First-principles data

Task: estimate the WC result for MgPdGa (space group I4mm) (remark: doubtful: it includes the strain energy of another functional's geometry).
Answer: formation energy -0.56 eV per atom

Task: estimate the PBEsol result for Ti8Fe6IrRh (space group I4/mmm).
Answer: formation energy -0.55 eV per atom